Calculated properties

compound	symmetry	system	functional	remark	work function [eV]
AlCu4	P-3m1	(10-10) surface, 9.1 Å film	HSE12s	-	4.34
FePt3Ga	C2/c	(100) surface, 4.4 Å film	DFT (PBEsol)	-	5.07
FeMn4Ta5	P4/mmm	(110) surface, 4.3 Å film	hybrid DFT (HSE06)	doubtful	4.54
Sn3Y	-	(111) thin film, about 11 Å thick	rev-vdW-DF2	-	4.07
PtTe5	P2/m	(100) surface, 10.2 Å film	r2SCAN+SOC	-	4.85
In3Sb2	P-3m1	(10-10) surface, 12.7 Å film	DFT (PBEsol)	-	4.32
TaHfCN	P3m1	(11-20) surface, 9.3 Å film	EV93	-	3.48
ZnMo2	P-3m1	(10-10) surface, 15.3 Å film	r2SCAN+D3(BJ)	-	3.90
Sc5AsTe5	C2/m	(100) surface, 18.1 Å film	SOGGA	-	3.92
HfMnSb2	P-3m1	(10-10) surface, 6.9 Å film	DFT (PBEsol)	-	4.68
Zr3Se4Te2	-	sheet	DFT (LDA)	doubtful: the k-mesh, or the interpolation on it, may be too coarse	5.35
Ru2Ni3Al5	Cmmm	(100) surface, 4.1 Å film	r2SCAN+rVV10	-	4.83
Ta10Nb	C2/m	(001) surface, 21.3 Å film	HSE12s	-	3.72
LiTl	Pm-3m	(110) surface, 12.1 Å film	hybrid DFT (HSE06)	-	3.58
TmH3	P63/mmc	(0001) surface, 12.8 Å film	DFT (r2SCAN)	doubtful: the cell isn't fully relaxed	5.18
AgPdZr	P63/mmc	(11-20) surface, 9.4 Å film	HSE12s	-	3.99
Co3Fe2	-	(0001) thin film, about 8 Å thick ({111} on the underlying cubic axes), with Mn for the outermost Co	optB88-vdW	-	3.31
Ga2MgCa	Fm-3m	(110) surface, 7.3 Å film	DFT (r2SCAN)	-	3.69
IrLi2Na2O4	C2/m	(001) surface, 6.0 Å film	DFT (r2SCAN)	-	2.60
gersdorffite-Pca21 (NiAsS)	-	(010) surface, 16.8 Å film	r2SCAN+rVV10	-	5.05
WAl	P4/nmm	(110) surface, 11.5 Å film	r2SCAN+SOC	-	4.71
half-Heusler RhMnSb	-	(110) surface, 4.2 Å film	DFT (r2SCAN)	-	4.26
Y3C	Immm	(010) surface, 7.4 Å film	HSE12s	-	2.60
HfTiVSe6	Cm	sheet, 1 layer	rVV10	-	5.57
PtY5Te4	I4/mmm	(110) surface, 6.0 Å film	hybrid DFT (HSE06)	-	3.27
AlAsO4	P21	(100) surface, 13.3 Å film	AM05	doubtful: a missing or small moment may come from starting with too little spin, or none	7.21
InSbSe3	-	Pb_In defect in a sheet, 25% Pb	DFT (r2SCAN)	doubtful	5.45
TaRu5Si4	P4/mmm	(110) surface, 6.2 Å film	HISS	-	4.89
Ir2BaBAs	I4mm	(100) surface, 6.0 Å film	hybrid DFT (HSE06)	-	4.11
ZrWSi	Pnma	(100) surface, 10.4 Å film	r2SCAN+rVV10	-	3.26
HfScMg	-	(100) thin film, about 8 Å thick, with Zn for the outermost Mg	HSE12+SOC	-	3.49
ScNi2Ga	Fm-3m	(110) surface, 4.2 Å film	r2SCAN+rVV10	-	3.57